Simulation summary

Crystal & Space group & Method & Remark & Formation energy [eV per atom] \\
\hline
Sc2WB6 & P6/mmm & r²SCAN & - & -0.81 \\
Cs2Hg3Pb2S8 & P-1 & MACE-MPA-0 (machine-learned potential) & - & -0.36 \\
Ba2SrCu6Ga3 & C2/m & rMS-RPBEl & doubtful: it includes the strain energy of another functional's geometry & -0.23 \\
Ni2CuAl3 & P-3m1 & HSE & - & -0.58 \\
LuVO4 & Cmcm & r²SCAN+D3(BJ)-ATM & - & -3.18 \\
Be2Zn2Se3S & Cm & PET-MAD-S 1.6+D3(BJ) (machine-learned potential) & - & -0.94 \\
KMg2Cd2Sb3 & R-3m & LDA & - & -0.33 \\
Cd3Hg3S2Se4 & P3m1 & PET-OMat-S (machine-learned potential) & - & -0.40 \\
VSCl & C2/m & TM & doubtful: it includes the strain energy of another functional's geometry & -1.20 \\
Ru2NiAl3 & Cmmm & r²SCAN & - & -0.78 \\
Ag2ZnSnS4 & I-42m & PET-OMat-S (machine-learned potential) & - & -0.39 \\
Li2GeF6 & P-31m & RPA@r²SCAN & - & -2.90 \\
Ga5AlP3As3 & P3m1 & GGA-PBEsol & - & -0.38 \\
MgPbSn4Se5S & Pm & GGA-PBEsol & - & -0.57 \\
In2GaSb3 & P3m1 & HSE & - & -0.21 \\
Ir2Si3 & P63/mmc & LDA & - & -0.58 \\
Pb3CdSSe3 & Imm2 & rVV10 & - & -0.53 \\
LaZrPd2Sb2 & P-3m1 & AM05 & - & -0.96 \\
BaAl2Se2Te2 & Cccm & vdW-DF3-opt1 & - & -1.10 \\
Mg3HfTi2Ir3Al3 & Imm2 & GGA-PBEsol & - & -0.63 \\
Ge3S5Se & Cm & HSE06+D3(BJ) & - & -0.37 \\
MoNiSn & P63/mmc & HSE & doubtful: it includes the strain energy of another functional's geometry & 0.11 \\
Sr2MgTeO6 & C2/m & r²SCAN & - & -2.55 \\
Cs2TaOCl5 & I4mm & GGA-PBEsol & - & -1.97 \\
ordered Cs0.5Rb0.5S & Imm2 & HSE & - & -1.01 \\
Na3CrMo2O6 & C2/m & OFR2 & not the ground state; doubtful: it includes the strain energy of another functional's geometry & -1.80 \\
Ba2Sr2Cu & P4/mmm & rSCAN & doubtful: it includes the strain energy of another functional's geometry & 0.02 \\
SrCaBi2F10 & C2 & SOGGA & - & -3.03 \\
LaZrCo2Ge2 & P-3m1 & r²SCAN & - & -0.62 \\
ZrAu & P4/nmm & r²SCAN & - & -0.61 \\
Mo2S3Se & Pm & vdW-DF3-opt1 & - & -0.98 \\
In3Ga2Al2N7 & I-4m2 & LDA & doubtful: it includes the strain energy of another functional's geometry & -0.75 \\